{"formula": "interstitial H near the interface of SiO2 on the polar faces of 4H-SiC (model 3)", "case": "2.3 Å into the 4H-SiC from interface 2, the C face, (000-1), of 4H-SiC against SiO2, bonded to 1 C at charge +1, bonded to 3 Si at charge -1", "xc": "HISS", "remark": "one site in one model; shallow levels aren't counted; its depth differs with its charge", "equilibrium defect charge at E_F − E_V = 0, referenced to the 4H-SiC valence band [e]": 1, "equilibrium charge state at E_F = E_C in 4H-SiC [e]": -1}